{"compound": "Y₂Co₂Ga", "space_group": "Immm, no. 71", "method": "DFT (r2SCAN)", "magnetization M [μB/atom]": 0.5}